Simulation summary

DFT-PBEsol run on CaIrB (#12) finished: atomic volume = 18 Å^3/atom
DFT (r2SCAN) run on ScRu4Sn3 (I4/mmm) finished: atomic volume = 16 Å^3/atom